{"formula": "WAs₂", "sg": "C2/m", "xc": "DFT-PBEsol", "E_f [eV per atom]": -0.12}
{"formula": "Ag₈Sb", "sg": "I4/mmm", "case": "(100) face, film thickness 8.7 Å", "xc": "hybrid DFT (HSE06)", "remark": "doubtful", "vacuum work function [eV]": 4.23}
{"formula": "Nb₅Se₄", "sg": "I4/m", "case": "lead dopant on a niobium site (PbNb) (7-fold site), 1 of 15 replaced", "xc": "DFT-PBEsol", "substitution energy E_sub [eV]": 3.32}
{"formula": "Sr2Zn3As2O2", "sg": "I4/mmm", "case": "(100) surface, 6.1 Å film", "xc": "DFT-PBEsol", "CBM depth below vacuum [eV]": 3.61}
{"formula": "Y₂Pd₄Ga₃Ge", "sg": "P-4m2", "case": "neutral palladium-on-gallium antisite (PdGa) (5-fold site), 30-atom supercell, referenced to the pure elements", "xc": "DFT-PBEsol", "formation energy E_f [eV]": 1.20}
{"formula": "Ca₃Ni₇B₂", "sg": "C2/m", "case": "iron dopant on a nickel site (FeNi) (12-fold site), 1 of 21 replaced", "xc": "DFT-PBEsol", "electronic DOS in a window of about ±0.4 eV centered on the Fermi energy [states/eV per atom]": 0.489, "spin polarisation in the vicinity of the Fermi level [%]": -13.58, "total magnetization of the cell [μB]": 1.61, "largest local spin magnetic moment μ_spin [μB]": 1.508}
{"formula": "CaCu₂Al", "sg": "P6₃/mmc", "case": "neutral copper-site vacancy (VCu), 32-atom supercell, referenced to the pure elements", "xc": "DFT (LDA)", "remark": "doubtful: it includes the strain energy of another functional's geometry", "formation energy E_f [eV]": 1.07}
{"formula": "Ga₄Al₃N₇", "sg": "Imm2", "xc": "hybrid DFT (HSE06)", "calculated E_gap [eV]": 3.91}
{"formula": "AuCu₄", "sg": "Immm", "xc": "PET-OMat-S (machine-learned potential)", "isotropic shear modulus μ (Hill approximation) [GPa]": 38.39, "VRH Young's modulus [GPa]": 105.6, "polycrystalline Poisson's ratio ν (Hill average)": 0.375, "longitudinal wave velocity of the polycrystalline aggregate [km s⁻¹]": 4.097, "transverse elastic wave velocity in the polycrystal [km s⁻¹]": 1.833, "θ_D from elastic constants [K]": 261.1}
{"formula": "Ba₁₂AlZn₂", "sg": "I4/m", "xc": "hybrid DFT (HSE06)", "cell volume per atom [Å3/atom]": 52.8}
{"formula": "MoCoGe₄", "sg": "Pmc2₁", "xc": "HSEsol", "electronic DOS in a window of about ±0.4 eV centered on the Fermi energy [states/eV per atom]": 0.271}
{"formula": "HfZr₆C₂N₅", "sg": "Imm2", "case": "boron dopant on a nitrogen site (BN) (site 4 of 5), 1 of 10 replaced", "xc": "SevenNet-l3i5 (machine-learned potential)", "substitution energy E_sub [eV]": 2.17}
{"formula": "Ta₃MoC₂", "sg": "P3m1", "case": "neutral tantalum-site vacancy (VTa) (site 1 of 3), 24-atom supercell, referenced to the pure elements", "xc": "PET-OMat-S (machine-learned potential)", "formation energy E_f [eV]": 4.45}
{"formula": "ZrSn₃S₈", "sg": "Cm", "xc": "r²SCAN+D3(BJ)", "electron band mass [m₀]": 0.51}
{"formula": "Ca₄AuAg₂", "sg": "R-3m", "case": "neutral silver-site vacancy (VAg), 28-atom supercell", "xc": "r²SCAN+SOC", "electronic DOS in a window of about ±0.4 eV centered on the Fermi energy [states/eV per atom]": 0.646}
{"formula": "Cd4Se3S", "sg": "P-43m", "xc": "DFT-PBEsol", "ΔH_mix relative to CdS (F-43m) and CdSe (F-43m) [meV/atom]": 4.109, "highest phonon frequency at q = 0 for the cell used in the calculation [1/cm]": 256.4}